| Formula | System | Theory | d(Ge-Ge) of the new bond, product [Å] |
|---|---|---|---|
| H-covered Ge(111) | reaction GeCl4(g) + H* → GeCl3* + HCl(g) (exchange with a surface group; the two bonds swap partners) at a surface Ge atom, 1.25 nm² cell | r2SCAN+rVV10 | 2.44 |